Calculated properties

| Compound | Case | Method | Remark | Result |
|---|---|---|---|---|
| InGaZnO4 (amorphous, quench rate = 270 K/ps) | O atom (bonded to 1 In, 1 Ga and 1 Zn; 2.71 Å from the defect) at an O vacancy holding two H (charge 0; as two H on metals; the missing O was bonded to 3 Zn; nearest metals Zn at 1.6 Å, Zn at 2.1 Å, Zn at 2.3 Å, Zn at 3.1 Å and In at 3.7 Å) | DFT (r2SCAN) | such values missed their lab check; a learned potential made the glass | C_Q(¹⁷O) 3.62 MHz; asymmetry parameter η of the electric field gradient tensor 0.23 |
| non-crystalline In–Ga–Zn oxide with [In]:[Ga]:[Zn] = 5:1:3 | O atom (bonded to 3 In and 1 Zn; 3.13 Å from the defect) at an O vacancy holding one H (charge -1; as H on metal; the missing O was bonded to 2 In, 1 Ga and 1 Zn; nearest metals In at 1.8 Å, In at 1.9 Å, In at 2.7 Å, In at 3.3 Å and Ga at 3.6 Å) | LAK on r²SCAN geometries | such values missed their lab check; a learned potential made the glass; it may ionize in a larger cell; metals trap two of the electrons, and in HSE06 such forms are almost never as stable as charge +1 | C_Q(¹⁷O) 2.14 MHz |